First-principles data

| compound | system | theory | remark | A_iso(⁶⁹Ga) [MHz] | anisotropic part (A∥ − a_iso)/2 of the ⁶⁹Ga hyperfine interaction [MHz] |
|---|---|---|---|---|---|
| hexagonal gallium nitride | indium–manganese complex (InGa–MnGa), charge -1, spin 5/2, about Cs symmetry, nucleus: Ga with 4 N at 1.90 to 1.97 Å, 3.17 Å from the atom with the most spin | HSE | the isotropic part lacks core polarization | 7.47 | 0.62 |